Calculated properties

[PBEsol] triclinic Zr₇N₈ (No. 2): ΔHf = -1.83 eV per atom
[r2SCAN, of the electrons alone, at long wavelengths] trigonal Ca₂BaO₃ (No. 164): birefringence magnitude = 0.000, refractive index n = 1.942
[G₀W₀@r2SCAN] Hf₂Y₂O₇ pyrochlore, start: r²SCAN: smallest direct quasiparticle gap from G0W0 on top of r2SCAN = 5.40 eV, ΔEg (direct minus fundamental, G0W0 from r²SCAN) = 0.00 eV
[r2SCAN] Zr3GeN (Cmcm), (130) surface (remark: on (130), next to Zr): H₂ dissociation barrier relative to the adsorbed molecule at the r2SCAN level = 0.03 eV, r2SCAN TS energy for H₂ dissociation relative to the gas-phase molecule and clean surface = -0.33 eV
[HSE06] orthorhombic MgCu₂SiSeS₃ (No. 31): computed bandgap energy = 2.73 eV
[HSEsol] monoclinic Mg₃Te₂Se (No. 9): computed Eg^dir = 3.13 eV, crystal density = 3.70 g/cm^3, decomposition energy (negative if stable) = 20 meV/atom
[r2SCAN+rVV10] orthorhombic Zn₃SeS₂ (No. 36): net spin moment = 0.00 Bohr magnetons per atom
[r2SCAN+rVV10, against HSE06's band edges] rhombohedral ZnMg₄Se₅ (No. 160), Bi(Se) center: donor ionization energy = 2.02 eV, acceptor ionization energy = 1.98 eV, deepest defect level measured from the nearest band edge = 1.07 eV
[HSE06] Ba17MnCr12S36 (P1): computed bandgap energy = 1.58 eV
[r2SCAN] Ca3Al3N5 (P-1), (10-1) surface: electron affinity χ from a semilocal functional = 0.15 eV
[r2SCAN] hexagonal Al₃PtU₂(101̄0) (No. 194) (remark: on (10−10), with the saddle 1.39 eV below the gas): dissociative adsorption barrier of gas-phase N₂ (r2SCAN) = 0.00 eV
[r2SCAN] trigonal Al₂Cu₃Sc (No. 164): K0 = 110 GPa
[RPBE] hexagonal RhB(101̄2) (No. 194): H adsorption energy (RPBE) = -0.36 eV, RPBE Ead(OH) = -0.82 eV, energy of adsorption of H minus that of OH using the Hammer–Hansen–Nørskov revised PBE (RPBE) functional = 0.46 eV
[r2SCAN] rhombohedral Cu₃Ni₂Li (No. 166): mean atomic volume = 11.0 Å³/atom
[r2SCAN] Ni5InAl2 (Cmmm): average vacancy-set energy = 0.92 eV
[HSE06] hexagonal WFe₂Ba₃O₉ (No. 194): computed Eg^dir = 2.88 eV
[the study of doping limits (r2SCAN, against HSE06's band edges)] tetragonal AlInAg₂Se₄ (No. 82): p-type dopability limit above the valence band edge = 0.07 eV, n-type Fermi-level limit below EC = 0.20 eV
[r2SCAN+rVV10] rhombohedral OsAg₂Br₆ (No. 148): computed bandgap energy = 0.23 eV
[r2SCAN+rVV10] α-MgLiP: ΔHf = -0.89 eV per atom
[r2SCAN] orthorhombic TaHfGe (No. 62): net spin moment = 0.00 Bohr magnetons per atom
[HSE06] CaSiO3 (I4/mcm): computed bandgap energy = 6.05 eV
[r2SCAN] tetragonal Ir₂Mn (No. 139): computed bandgap energy = 0.00 eV
[r2SCAN] scheelite-type BiAsO₄, V(O)× center, μ_O at the O-rich limit: E_form = 2.36 eV
[optB86b-vdW] Rb2TiP2 (Ibam): net spin moment = 0.00 Bohr magnetons per atom